{"compound": "C8H18Cl4Si2", "space_group": "P-1", "method": "hybrid DFT (HSE06)", "theoretical smallest direct band-gap energy Eg,dir [eV]": 5.59, "theoretical band gap including spin-orbit coupling [eV]": 5.56}
{"compound": "PbBiS2F", "space_group": "P4/nmm, tetragonal", "method": "hybrid DFT (HSE06)", "theoretical smallest direct band-gap energy Eg,dir [eV]": 1.47, "theoretical band gap including spin-orbit coupling [eV]": 0.81, "theoretical lowest direct energy gap with spin–orbit effects [eV]": 0.81}
{"compound": "Dy3CoGaSe7", "space_group": "P6_3, hexagonal", "method": "DFT (r2SCAN)", "remark": "4f levels left out", "theoretical smallest direct band-gap energy Eg,dir [eV]": 0.93}
{"compound": "NiTi2O5", "space_group": "Cmcm, orthorhombic", "method": "GW (G₀W₀@r2SCAN)", "theoretical smallest direct band-gap energy Eg,dir [eV]": 2.57, "theoretical band gap including spin-orbit coupling [eV]": 2.56, "spectral weight of the quasiparticle peak at the VBM": 0.67, "CBM quasiparticle weight Z": 0.71}